Calculated properties

Compound & Space group & Case & Method & Remark & Result & measured \\
\hline
(001)-oriented CoAgCu surface & C2/m & 13.5 Å film & HSE06 & - & density of states within about 0.2 eV of the Fermi energy 0.271 states/eV per atom; spin polarisation near the Fermi level -15.27 % & - \\
Si$_{5}$C & P$\bar{4}$m2 & neutral vacant Si site (site 2 of 6), 48-atom cell & GFN1-xTB (tight binding) & - & density of states within about 0.4 eV of the Fermi energy 0.187 states/eV per atom & - \\
VMn2Co & Fm-3m & (110) surface, 4.0 Å film & r²SCAN & doubtful & average nearest-neighbor distance ⟨d$_{NN}$⟩ 2.494 Å; slab thickness between the outermost nuclei 2.396 Å; shortest interatomic distance d$_{min}$ 2.473 Å & - \\
La6RhTe2 & P31m & - & r²SCAN & - & density of states within about 0.4 eV of the Fermi energy 0.991 states/eV per atom & - \\
yttrium monoaluminate (YAlO$_{3}$) & Pnma & substitutional Ta impurity at the Y site, 1 in 8 & optB88-vdW & doubtful: it includes the strain energy of another functional's geometry & substitution energy E$_{sub}$ 6.84 eV & - \\
CaLa$_{9}$Y$_{2}$ & P4/mmm & neutral vacant La site (site 1 of 4), 24-atom cell & r²SCAN & - & mean radial shift ⟨Δr⟩ of the defect's first neighbours (negative if inward) 0.031 Å; maximum host-atom displacement 0.066 Å & - \\
Cu2ZnSnS4 & I-42m & Nb substituting for Zn, 1 in 4 & PBEsol & - & theoretical electronic gap between occupied and empty levels 0.000 eV & - \\
Ti$_{3}$Pt$_{2}$Ga & P4/mmm & neutral vacant Pt site, 24-atom cell, from the pure elements & r²SCAN+SOC & - & formation energy 3.25 eV & - \\
Hf$_{6}$N$_{2}$O & P$\bar{3}$1m & substitutional Se impurity at the N site, 1 in 6 & PBEsol & - & density of states within about 0.4 eV of the Fermi energy 0.612 states/eV per atom & - \\
ThCr2Si2-type TbFe2Ge2 & I4/mmm & (100) surface, 4.0 Å film & PET-OMat-S (machine-learned potential) & - & γ$_{surf}$ 1.40 J m⁻² & - \\
SrCuMnTe3 & P21/m & (010) surface, 8.3 Å film & r²SCAN & - & net magnetization 0.67 μB per atom & - \\
RhPt2 & I4/mmm & neutral Pt vacancy, 27-atom cell, Pt-rich & TM & doubtful: it includes the strain energy of another functional's geometry & formation energy 1.63 eV & - \\
Sb$_{4}$Se$_{3}$ & C2/m & substitutional P impurity at the Se site (site 3 of 3), 1 in 18 & PET-OMAD-S (machine-learned potential) & doubtful: it includes the strain energy of another functional's geometry & substitution energy E$_{sub}$ 0.68 eV & - \\
MgScAu$_{2}$ & Fm$\bar{3}$m & neutral Mg-on-Au antisite, 64-atom cell, from the pure elements & WC & doubtful: it includes the strain energy of another functional's geometry & formation energy 1.32 eV & - \\
SrRh$_{6}$SbAs$_{3}$ & P$\bar{6}$m2 & neutral Sr self-interstitial, 33-atom cell & PBEsol & - & density of states within about 0.4 eV of the Fermi energy 0.473 states/eV per atom & - \\
Li$_{2}$BaCd$_{2}$Ge$_{2}$ & R$\bar{3}$m & substitutional In impurity at the Ge site, 1 in 8 & LDA & - & density of states within about 0.4 eV of the Fermi energy 0.289 states/eV per atom & - \\
cadmium indium oxide (CdIn$_{2}$O$_{4}$) & I4$_{1}$/amd & substitutional As impurity at the In site, 1 in 8 & DD-RSH-CAM & - & theoretical largest spacing between adjacent energy levels near the Fermi level 2.017 eV; theoretical electronic gap between occupied and empty levels 2.017 eV & - \\
(110)-oriented MnRhTe surface & F$\bar{4}$3m & 4.3 Å film & PBEsol & - & density of states within about 0.2 eV of the Fermi energy 0.849 states/eV per atom; spin polarisation near the Fermi level 93.04 %; max. atomic spin moment m$_{s}$ 3.726 Bohr magnetons & - \\
(010)-oriented Pb$_{3}$SeTe$_{2}$ surface & C2/c & 6.7 Å film & r²SCAN & - & γ$_{surf}$ 0.52 J m⁻² & - \\
(110)-oriented Ag$_{3}$CuAl$_{3}$ surface & I4mm & 4.2 Å film & vdW-DF-cx & - & E$_{vac}$ − E$_{F}$ 4.08 eV & - \\
Ga$_{5}$AlP$_{4}$As$_{2}$ & Cm & - & HISS+SOC & - & theoretical E$_{g}$ 2.35 eV & - \\
(100)-oriented Ag$_{4}$In$_{5}$ surface & C2/m & 5.0 Å film & HISS & - & theoretical E$_{g}$ 0.00 eV & - \\
scheelite-type barium molybdate(VI) & - & - & r²SCANh & - & theoretical largest spacing between adjacent energy levels near the Fermi level 5.311 eV; theoretical electronic gap between occupied and empty levels 5.311 eV & optical gap 4.3 eV (scheelite, powder, solid-state synthesis at 900 C, crystallite size 154 nm, UV-Vis absorption) \\
Mg$_{4}$Pd$_{2}$Sn$_{5}$ & P2/m & - & revTPSS & - & density of states within about 0.4 eV of the Fermi energy 0.389 states/eV per atom & - \\